Calculated properties

According to scalar-relativistic ωB97M-V, an isolated pair of neutral La and Ir atoms (lowest electronic state found, relative to the separate atoms) (remark: not checked against measurements) has a pair interaction energy at an interatomic distance of 0.9 Å of 523.4 eV and a pair interaction energy at an interatomic distance of 1 Å of 320.1 eV.

According to r2SCAN, H trapped at a vacancy in Pt (Fm-3m) (H next to 3 Pt) (remark: run without spin, though r2SCAN would give the crystal moments) has a minimum H-Pt distance of 1.81 Å and a H offset from the closest perfect-lattice Pt position (a vacancy) of 1.43 Å.

According to transition-state theory on optB88-vdW//r²SCAN+rVV10, the reaction O-H* + Hf(NMe2)4 → O-Hf(NMe2)3* + HNMe2 (Hf(NMe2)4 = tetrakis(dimethylamido)hafnium) at a full inhibitor layer of butanethiol (bound by BuSH + OH* → C4H9S* + H2O; 2.7 per nm²), less one molecule per cell, on a-TiO2 slab with 4.1 surface OH per nm² (1.46 nm² cell, gas at 10 Pa) (remark: not checked against measurements; from a constrained structure, not a true saddle; one patch of a glass that a learned potential made; the true top may be higher; with estimated vibrations) has an Arrhenius activation energy referenced to the adsorbed state at 250 °C of 0.35 eV, a log k (base 10, k in s⁻¹) for the surface reaction from the adsorbed state at 250 °C of 9.7, a log kb (base 10, backward reaction, s⁻¹) at 250 °C of 4.4 and a log10 of the probability of reaction per gas-surface collision at 250 °C of 0.0.

At the r²SCAN on r²SCAN+rVV10 geometries level, one Cl2 molecule in densified SiO2 glass (at one cell's lowest site, centred 2.75 Å from the nearest atom of the undisturbed glass, closest contact Cl to O 2.80 Å) (remark: not checked against measurements; the glass is a bond-switching model; for the intact gas, which may also react with the glass) shows a solution energy (relative to the free gas, negative if bound) of 0.40 eV.